Within r2SCAN+rVV10 with HSE06 band edges, Co(0001) on a KBr(110) substrate is found to have a Schottky barrier Φn of 2.18 eV.
Within DFT (r2SCAN), ZrO2 with a Ta3Mg metal gate (remark: a learned potential made the glass) is found to have a work function of the separated electrode of 3.569 eV and a rigid work of separation of 2.536 J/m².
Cd in place of Ga or In at the interface of In0.25Ga0.75As on GaAs(001) (1.56×10¹⁴ per cm²) was studied in DFT (r2SCAN), where its impurity segregation energy (interface minus bulk GaAs) equals -0.23 eV, its impurity segregation energy (interface minus bulk In0.25Ga0.75As) equals 0.06 eV and its site-energy difference ΔE (In0.25Ga0.75As interior − GaAs interior) equals -0.29 eV.
Within r2SCAN with HSE06 band edges, Al2O3 with a crystalline CuPt metal gate, interfacial oxygen 2 nm⁻² (remark: a learned potential made the glass; doubtful) is found to have a Schottky barrier Φp of 2.354 eV.
Within DFT (r2SCAN), YGe on top of GaN(0001) is found to have an interfacial energy γ of 1.04 J/m².
a film of YAg(110) [Pm-3m] on Ge2Sb2Te5(0001) [P-3m1] was studied in r2SCAN+rVV10, where its shortest distance across the interface equals 2.76 Å and its dipole-induced potential shift at the interface equals -0.74 eV.
Within r2SCAN+rVV10 with HSE06 band edges, monolayer MoSe2 contacted by ZrC(100) (remark: this method failed a lab check: a barrier's change between two contacts, against spectra) is found to have a Schottky barrier Φn of 0.337 eV and a Schottky barrier Φp of 1.468 eV.
Within r2SCAN with HSE06 band edges, ZrO2 with a Ba3Nb metal gate (remark: a learned potential made the glass; doubtful) is found to have a Schottky barrier Φp of 4.416 eV.